## zirconium at the Σ9 (114)[1-10] symmetric tilt grain boundary in fcc copper, solute at the most compressed Cu site of the GB, 1 atom per 1.08 nm²
r2SCAN results
remark: this method missed its lab check
solute binding energy relative to a substitutional site in bulk Cu, negative if bound: 0.15 eV